DFT results

1. wurtz-kesterite Li2ZnSnS4: r2SCAN meta-GGA largest shear thickness coupling k2 2.6 %, largest clamped film e31f 0.27 C/m², largest harvesting figure 1.1 GPa
2. La3AlO6 (Cmc21, #36): r2SCAN meta-GGA largest shear thickness coupling k2 0.5 %, largest clamped film e31f 0.47 C/m², largest harvesting figure 1.6 GPa
3. LaPtSbO6 (P312, #149): r2SCAN meta-GGA largest shear thickness coupling k2 2.1 %, largest clamped film e31f 0.58 C/m², largest harvesting figure 2.8 GPa
4. BaCo(CO3)F2 (P63, #173): r²SCAN+U and HSE06 largest shear thickness coupling k2 0.4 %, largest clamped film e31f 0.12 C/m², largest harvesting figure 0.16 GPa
5. Cu2ZnSiTe3S (Cm, #8): r2SCAN meta-GGA largest shear thickness coupling k2 0.2 %, largest clamped film e31f 0.13 C/m², largest harvesting figure 0.2 GPa
6. CuAuAl2Te4 (I-4, #82): r²SCAN+rVV10 and r²SCAN largest shear thickness coupling k2 0.2 %, largest clamped film e31f 0.09 C/m², largest harvesting figure 0.08 GPa
7. Tl3SbS3 (R3m, #160): r²SCAN+rVV10 and r²SCAN largest shear thickness coupling k2 1.6 %, largest clamped film e31f 0.12 C/m², largest harvesting figure 0.07 GPa
8. In5As3S3 (Pmm2, #25): r²SCAN+rVV10 and r²SCAN largest shear thickness coupling k2 5.2 %, largest clamped film e31f 0.30 C/m², largest harvesting figure 0.9 GPa
9. CrGeSbO6 (P42nm, #102): r²SCAN+U and HSE06 largest shear thickness coupling k2 0.0 %, largest clamped film e31f 0.03 C/m², largest harvesting figure 0.01 GPa
10. Mg4ZnSe5 (R3m): r²SCAN+rVV10 and r²SCAN largest shear thickness coupling k2 2.3 %, largest clamped film e31f 0.23 C/m², largest harvesting figure 0.8 GPa
11. AgGaGeSe4 (I-4): r²SCAN+rVV10 and r²SCAN largest shear thickness coupling k2 1.1 %, largest clamped film e31f 0.20 C/m², largest harvesting figure 0.47 GPa
12. CaAg2SiSe4 (I222, #23): r²SCAN+rVV10 and r²SCAN largest shear thickness coupling k2 16.4 %, largest clamped film e31f 0.76 C/m², largest harvesting figure 4.0 GPa